Simulation summary

formula & symmetry & case & theory & interatomic distance of the most elongated Al-As neighbor pair at 0% applied shear strain [Å] & interatomic distance of the most elongated Al-As neighbor pair at 1.4% applied shear strain [Å] & interatomic distance of the most elongated Al-As neighbor pair at 3.5% applied shear strain [Å] & interatomic distance of the most elongated Al-As neighbor pair at 7% applied shear strain [Å] & interatomic distance of the most elongated Al-As neighbor pair at 10.5% applied shear strain [Å] & interatomic distance of the most elongated Al-As neighbor pair at 14% applied shear strain [Å] \\
\hline
AlAs (aluminum arsenide) & F-43m, no. 216 & under (001)[110] shear, all other stress components relaxed & r2SCAN & 2.457 & 2.465 & 2.475 & 2.495 & 2.516 & 2.540 \\